First-principles data

Crystal; Theory; Remark; Shortest Si–Mo bond length between adsorbate and surface [Å]; Shortest H–Mo bond length between adsorbate and surface [Å]; Longest F–Si bond in the adsorbed species [Å]; Si–H bond length in the adsorbate [Å]
SiH₂F₂ adsorbate on Mo(321); rev-vdW-DF2; some starts fell apart, so it may be short-lived; 2.52; 1.84; 1.64; 1.74